Computed values

the reactant complex of the gas-phase ligand exchange Pt(acac)2 + AlCl3 → Pt(acac)Cl + Al(acac)Cl2, singlet; acac: acetylacetonate by PBE0-D3(BJ)//ωB97X-D3(BJ) (remark: not checked against measurements) → enthalpy at 298 K relative to the separated reactants -120.1 kJ/mol